When InNb$_{6}$Sn in Pm$\bar{3}$ (superlattice, 1/1 stacking) is calculated with r2SCAN, the density ρ is 8.805 g/cm^3, the avg. NN distance r$_{NN}$ is 2.712 angstrom, the a-axis lattice constant is 5.303 angstrom, the mean interatomic distance between tin and its 12 nearest neighbouring atoms is 2.959 angstrom and the mean interatomic distance between indium and its 12 nearest neighbouring atoms is 2.970 angstrom.
We ran TPSS on Pt2CuIn in I4/mmm and found that its electronic density of states near the Fermi level (within about 0.4 eV) is 0.286 states/eV per atom.
When Ge$_{2}$LaPt in Cmcm is calculated with HSEsol, the average volume per atom is 20.5 Å³ per atom.
When Co$_{3}$FeGa$_{2}$ in Cmmm is calculated with LDA, the net magnetic moment μ is 0.84 μ_B/atom.
When CoFe$_{4}$MnPt$_{2}$ in P$\bar{6}$m2 (superlattice, 1/1 stacking) is calculated with optB88-vdW (remark: doubtful), the formation energy per atom is 0.05 eV per atom.
We ran r²SCANh on ordered InSe$_{0.5}$S$_{0.5}$ in P2/m (superlattice, 1/1 stacking) and found that its median photon energy of the optical transitions is 4.737 eV.
When L12 AgPt$_{3}$ in Pm$\bar{3}$m is calculated with LAK, the formation energy per atom is -0.01 eV per atom.
We ran PBEsol on AgCo$_{2}$Cu$_{2}$Ni in Amm2 (superlattice, 1/1 stacking) and found that its net magnetic moment μ is 0.64 μ_B/atom.
When BrClH$_{2}$O$_{2}$PbSr in P3m1 (superlattice, 1/1 stacking) is calculated with PBEsol, the average volume per atom is 18.9 Å³ per atom.
We ran r2SCAN on ZrCrV4C2 in C2/m (2 + 2 superlattice) and found that its density ρ is 6.583 g/cm^3, its avg. NN distance r$_{NN}$ is 2.194 angstrom, its a-axis lattice constant is 9.200 angstrom, its b-axis lattice constant is 3.011 angstrom, its length of lattice vector c is 13.54 angstrom and its β angle of the conventional unit cell is 93.34 °.
When CrMoP$_{2}$ in P$\bar{3}$m1 (superlattice, 3/3 stacking) is calculated with r2SCAN, the density ρ is 6.527 g/cm^3, the avg. NN distance r$_{NN}$ is 2.371 angstrom, the a-axis lattice constant is 3.167 angstrom, the length of lattice vector c is 18.44 angstrom, the mean interatomic distance between molybdenum and its 6 nearest neighbouring atoms is 2.448 angstrom and the mean interatomic distance between chromium and its 6 nearest neighbouring atoms is 2.331 angstrom.
When CoMoTi$_{2}$ in P4/mmm is calculated with MACE-MPA-0 (machine-learned potential), the G$_{H}$ is 40.83 GPa, the aggregate Young's modulus Y (VRH) is 112.9 GPa, the single-crystal elastic constant C11 is 237.7 GPa, the single-crystal elastic constant C12 is 124.5 GPa, the single-crystal elastic constant C13 is 119.4 GPa and the single-crystal elastic constant C33 is 241.0 GPa.
When Ba$_{2}$CaIn$_{2}$Sb$_{4}$ in C2/m is calculated with r2SCAN, the formation energy per atom is -0.90 eV per atom.
We ran MVS on a 2D form of AsNi$_{2}$Se$_{2}$ (double layer, interlayer rotation 180°, Se–Se eclipsed across the interface) and found that its E$_{vac}$ − E$_{F}$ is 5.68 eV.
We ran MACE-MPA-0 (machine-learned potential) on ScTlCu2O4 in P-3m1 (1 + 1 superlattice) and found that its G$_{H}$ is 27.75 GPa, its aggregate Young's modulus Y (VRH) is 77.03 GPa, its highest Γ-point phonon frequency of the simulation cell is 672.8 1/cm and its Poisson's ratio from the Hill-averaged bulk and shear moduli is 0.388.
When GaIr$_{2}$Mo in P4/mmm is calculated with PET-OMat-S (machine-learned potential), the average volume per atom is 14.6 Å³ per atom.